First-principles data

| compound | symmetry | theory | result |
|---|---|---|---|
| monoclinic Mn<sub>2</sub>VReO<sub>6</sub> | No. 14 | r2SCAN meta-GGA | theoretical density 7.11 g/cm^3; cohesion energy 5.58 eV atom⁻¹; electronic density of states at the Fermi level N(E<sub>F</sub>) 0.03 per eV per atom |
| monoclinic Rb<sub>3</sub>FeO<sub>3</sub> | No. 12 | r2SCAN+rVV10 | theoretical density 4.37 g/cm^3; ΔE vs. competing phases -1 meV/atom; cohesion energy 3.90 eV atom⁻¹ |